| crystal | theory | remark | enthalpy of reaction at 298 K [eV] |
|---|---|---|---|
| solid molybdenum formation via MoF₅(g) + 5/2 H₂O(g) → Mo(s) + 5/4 O₂(g) + 5 HF(g) | ωB97M-V with measured sublimation enthalpies | this method missed its lab check | 5.57 |